{"formula": "monoclinic ZrO₂", "case": "(V_O + Nb_Zr) complex, charge -1, spin 1, on the O site with 4 Zr at a mean 2.21 Å, about C1 symmetry, nucleus: Zr with 7 O at 2.05 to 2.29 Å, 3.43 Å from the atom with the most spin", "xc": "HSE06", "remark": "hardly checked against measurements for such a metal; the isotropic part is numerically unsure by about 3 MHz; the isotropic part lacks core polarization", "A(⁹¹Zr) principal value (smallest in magnitude) [MHz]": -4.20, "⁹¹Zr hyperfine interaction tensor eigenvalue of second-largest magnitude [MHz]": -4.72, "A(⁹¹Zr) principal value (largest in magnitude) [MHz]": -5.07}
{"formula": "ordered Hf₀.₅Zr₀.₅O₂", "sg": "Pc, monoclinic", "case": "(Ta_Hf + Al_Hf) complex, polar orthorhombic phase, Hf and Zr in alternate (001) planes, charge -1, spin 1/2, about C1 symmetry, nucleus: Zr with 7 O at 2.08 to 2.29 Å, 3.39 Å from the atom with the most spin", "xc": "HSE06", "remark": "hardly checked against measurements for such a metal; the isotropic part is numerically unsure by about 3 MHz; the isotropic part lacks core polarization", "A(⁹¹Zr) principal value (smallest in magnitude) [MHz]": -5.33, "⁹¹Zr hyperfine interaction tensor eigenvalue of second-largest magnitude [MHz]": -6.90, "A(⁹¹Zr) principal value (largest in magnitude) [MHz]": -7.49}